DFT results

Compound & Space group & Functional & Remark & Result \\
\hline
Co₁₅Ni₂Pd intermetallic & P-31m, No. 162 & r2SCAN & - & maximum local moment m_max 2.06 Bohr magnetons; magnetisation μ0M 1.73 T; magnitude of the spin polarisation P at the Fermi energy 67 %; energy gain of the FM state over the most stable alternative spin configuration 53 meV per magnetic atom \\
BaYNiO4 & Pnma & r²SCAN+U & the magnetic order is undecided & maximum local moment m_max 1.53 Bohr magnetons; magnetisation μ0M 0.13 T; energy gain of the FM state over the most stable alternative spin configuration 0.0 meV per magnetic atom \\
CeCu₂O₄ (cerium copper oxide) & I4₁/a, No. 88 & r²SCAN+U & - & maximum local moment m_max 0.62 Bohr magnetons; magnetisation μ0M 0.00 T; energy gain of the FM state over the most stable alternative spin configuration -10.4 meV per magnetic atom \\
KMoO₂ (potassium molybdenum oxide) & R-3m, No. 166 & HSE06 & - & maximum local moment m_max 1.66 Bohr magnetons; magnetisation μ0M 0.00 T; energy gain of the FM state over the most stable alternative spin configuration -143 meV per magnetic atom \\
Fe₃(OH)₉·H₂O & R3, No. 146 & r²SCAN+U+rVV10 & - & maximum local moment m_max 4.04 Bohr magnetons; magnetisation μ0M 0.09 T; energy gain of the FM state over the most stable alternative spin configuration -112 meV per magnetic atom \\
Cr₈B (chromium boride) & P6₃mc, No. 186 & r2SCAN & - & maximum local moment m_max 2.54 Bohr magnetons; magnetisation μ0M 0.00 T \\
CoSc₂VN₄ (cobalt scandium vanadium nitride) & P1, No. 1 & r2SCAN & - & maximum local moment m_max 2.30 Bohr magnetons; magnetisation μ0M 0.03 T; magnitude of the spin polarisation P at the Fermi energy 23 %; energy gain of the FM state over the most stable alternative spin configuration -15 meV per magnetic atom \\
CrGa₄Ge (chromium gallium germanide) & C2/m, No. 12 & r2SCAN & - & maximum local moment m_max 1.92 Bohr magnetons; energy gain of the FM state over the most stable alternative spin configuration -12 meV per magnetic atom \\
Pt2TcO6 & P-31m & r2SCAN & - & maximum local moment m_max 1.56 Bohr magnetons; magnetisation μ0M 0.00 T; energy gain of the FM state over the most stable alternative spin configuration -45 meV per magnetic atom \\
LaAuRuO₄ (lanthanum gold ruthenium oxide) & P2/c, No. 13 & r2SCAN & - & maximum local moment m_max 1.00 Bohr magnetons; magnetisation μ0M 0.00 T; magnitude of the spin polarisation P at the Fermi energy 0.00 %; energy gain of the FM state over the most stable alternative spin configuration -66 meV per magnetic atom \\
Mo₃CrRh₁₁Pt intermetallic & Amm2, No. 38 & r2SCAN & - & maximum local moment m_max 2.80 Bohr magnetons; magnetisation μ0M 0.00 T; magnitude of the spin polarisation P at the Fermi energy 0.00 %; energy gain of the FM state over the most stable alternative spin configuration -13 meV per magnetic atom \\
Na3FeAs2 & Ibam & r²SCANh & - & maximum local moment m_max 3.47 Bohr magnetons; magnetisation μ0M 0.00 T \\